At the MACE-MPA-0 (machine-learned potential) level, AlC3Cr2Zr2 (P63/mmc) (remark: without LO-TO splitting) shows a maximum zone-center phonon frequency (no LO-TO splitting) of 549 cm-1. According to MACE-MPA-0 (machine-learned potential), KPtO6I (P312) (remark: without LO-TO splitting) has a maximum zone-center phonon frequency (no LO-TO splitting) of 586 cm-1. According to DFT-PBEsol, Hf5VC6 (C2/m) has an atomic volume of 12 Å³ per atom. At the rev-vdW-DF2 level, ordered Ga0.5Al0.5Te (P-6m2) shows a hole effective mass m_h* harmonically averaged over directions of 0.214 m_e, an isotropic shear modulus μ (Hill approximation) of 15.39 GPa, a Young's modulus (Voigt–Reuss–Hill average) of 38.05 GPa, an elastic constant C11 of 69.06 GPa and an elastic constant C12 of 19.10 GPa.